Computed values

With DFT-PBEsol, we obtain for ZrNb2N (space group P4/nmm) a volume of 15.0 Å³/atom.
Calculations on the (100) surface of Sr2Pd (space group I4/mcm) (11.1 Å film) with DFT-r2SCAN yield a computed band gap of 0.00 eV.
With DFT-PBEsol, we obtain for the (110) surface of NbCoGe (space group F-43m) (14.0 Å film) an electron affinity of 4.26 eV.
Calculations on tin at the phosphorus position (Sn$_\text{P}$) (site 2 of 2) in Al$_{7}$P$_{4}$As$_{3}$ (space group C2) (site fraction 1/8) with DFT (LDA) (remark: doubtful: it includes the strain energy of another functional's geometry) yield a substitution energy of 2.74 eV.